Simulation summary

| formula | space group | functional | result |
|---|---|---|---|
| HgSnAs2 | Pmn21 | GGA-PBEsol | D_calc 6.832 g/cc; avg. NN distance r_NN 2.609 angstrom |
| Ru₂LaBaO₆ | P4/mmm, No. 123 | r²SCAN | D_calc 7.505 g/cc; avg. NN distance r_NN 2.149 angstrom; unit-cell edge length a 3.999 angstrom; cell parameter along the c axis 7.947 angstrom; mean Ru-site bond distance (CN = 6) 2.002 angstrom |